Calculated properties

Q: What does HSE06 give for CaMnCoSi2 (space group No. 119)?
A: The calculated energy gap is 0.00 eV.